mBEEF gives Ce₆CoSn₂ in No. 189 (remark: doubtful) a net moment of 0.84 μB per atom.
PET-OMat-S+D3(BJ) (machine-learned potential) gives VTeI in No. 11 a bulk modulus of 34 GPa.
rVV10 gives As substituting for S (site 3 of 3) in ZrPtS3Te in P3m1 (3.7% As) a density of states within about 0.4 eV of the Fermi level of 0.315 states/eV per atom.
hybrid DFT (HSE06) predicts that a neutral La interstitial in Ba4La3YTe8 in R-3m (32-atom cell) has a density of states within about 0.4 eV of the Fermi level of 0.443 states/eV per atom.
hybrid DFT (HSE06) predicts that the (112̄0) surface plane of LiBa₂AgP₂ in No. 187 (11.1 Å thick film) has a calculated smallest direct gap of 1.153 eV.
DFT (PBEsol) predicts that a neutral Zr vacancy in ZrTiSi in P31m (27-atom cell) has a density of states within about 0.4 eV of the Fermi level of 0.842 states/eV per atom.
DFT (LDA) predicts that Cu₁₀In₅B₅As₂S₁₈ in No. 1 (short dopant–dopant distance) (remark: doubtful: it includes the strain energy of another functional's geometry) has an interaction energy of the pair (negative for attraction) of -0.228 eV.
DFT (PBEsol) predicts that neutral V_Ca (4-fold site) in Ca₅Ge₃ in No. 140 (32-atom supercell, Ge-rich conditions) has a defect formation energy of 1.10 eV.
rev-vdW-DF2 predicts that the (110) surface plane of Ir₅ZnAl₄ in No. 123 (8.4 Å thick film) has a work function of 5.35 eV.
HSE12s gives PtCoGe in No. 156 a calculated band gap of 0.00 eV.
vdW-DF2 gives the (100) surface plane of MnFe₇ in No. 139 (9.9 Å thick film) (remark: doubtful: it includes the strain energy of another functional's geometry) a surface energy of 2.18 J/m².
DFT (r2SCAN) gives the (110) surface plane of In₆GaBi₂ in No. 12 (9.3 Å thick film) a surface energy of 0.27 J/m².